{"formula": "substrate-free TiO2 film (tetragonal rutile, P42/mnm) with (001) orientation and 10 layers of cations", "case": "2×2 surface unit cell, area 84 Å², HCl adsorbed on both sides, 4 on each", "xc": "LDA on r²SCAN+rVV10 geometries", "remark": "not checked against measurements; these methods wrongly put other TiO2 phases below rutile", "0 K formation energy E_f relative to bulk rutile (P42/mnm) and HCl(g) [meV per cation]": 31.0}